Calculated properties

When MgVO2 (I41/amd) is calculated with r²SCAN+U, the maximum atomic magnetic moment μ_max is 2.19 Bohr magnetons, the net magnetization is 0.00 T and the energy by which FM order is favored over the best competing order is -228 meV per magnetic atom. We ran r²SCAN on Mg₃Fe₂H₁₄ (No. 81) (nonmagnetic calculation) and found that its ΔHf is -0.12 eV/atom. We ran r²SCAN on La₂Ni₈B₂H (No. 35) and found that its volume per atom is 12.1 Å³ per atom. When ThCr2Si2-type BaPd₂As₂ (No. 139) is calculated with PBE, the net magnetic moment μ is 0.00 μB/atom. When FeTaO₄ (No. 12) is calculated with r²SCAN, the volume per atom is 12.7 Å³ per atom. When C16 Zr₂Fe is calculated with PBE, the net magnetic moment μ is 0.00 μB/atom. We ran r²SCAN on Rb2Nb2P2S11 (P21/m) and found that its ion-clamped dielectric constant (r²SCAN) is 4.72. When CsBaBi (P4/nmm) is calculated with r²SCAN+rVV10, the mass density is 4.93 g/cm³ and the crystal binding energy relative to isolated atoms is 2.74 eV/atom. When LiTiSbO5 (P-1) is calculated with r²SCAN, the mass density is 4.48 g/cm³, the decomposition energy (negative if stable) is 109 meV/atom and the crystal binding energy relative to isolated atoms is 5.17 eV/atom. We ran HSE06 on CsHgCl₃ (No. 140) and found that its calculated direct gap Eg^dir is 1.48 eV. When Nb₅B₂P (No. 127) is calculated with r²SCAN, the volume per atom is 14.3 Å³ per atom. When Pr₂Fe₃Co₆Si₉ (No. 139) is calculated with r²SCAN (remark: 4f moments left out; the magnetic order is undecided), the maximum atomic magnetic moment μ_max is 0.70 Bohr magnetons, the net magnetization is 0.11 T, the absolute value of the spin polarization at EF is 30 % and the energy by which FM order is favored over the best competing order is 2 meV per magnetic atom. We ran r²SCAN+D4 on SbI3Br2Cl6 (P-1) and found that its mass density is 3.57 g/cm³ and its decomposition energy (negative if stable) is -5 meV/atom. When RbF₃ (No. 166) is calculated with HSE06, the calculated band gap is 4.26 eV. When Cs₂TlPCl₆ (No. 225) is calculated with HSE06, the calculated direct gap Eg^dir is 1.66 eV. We ran r²SCANh on Cd4GeS6 (Cc) and found that its calculated band gap is 2.48 eV. As measured, Cd4GeS6 (Cc) has a band gap of 2.52 eV.